Simulation summary

r²SCAN run on substitutional Th at the Σ5(210)[001] symmetric tilt grain boundary in fcc Ir, 30-site bicrystal (narrowest width 3.9 Å, GBs 13 Å apart) with one Th per 0.17 nm² of GB, stretched normal to the GB plane at 0 K with the lateral cell vectors frozen, strain defined with respect to the clean GB cell's length finished: distance between the Ir-Ir neighbours that the load stretches most (at the highest stress) = 3.87 Å, radius of the largest void, to the nearest nucleus (at the highest stress) = 2.5 Å, largest lateral slip between neighbouring atoms (at the highest stress) = 0.1 Å